Computed values

* tetragonal Ta2Si in #140, silicon-site vanadium, 1 of 8 replaced: BEEF-vdW mean density of states in a window of roughly ±0.4 eV centred on E_F 0.705 states/eV per atom